When Zr$_2$AuGe$_2$ (#127) is calculated with r2SCAN, the average volume per atom is 18.4 Å³ per atom.